Q: What does PBEsol give for Ca2Li8AsP3 (Pm)?
A: The mean distance from P to its 10 nearest neighbours is 2.731 Å and the mean distance from As to its 10 nearest neighbours is 2.762 Å.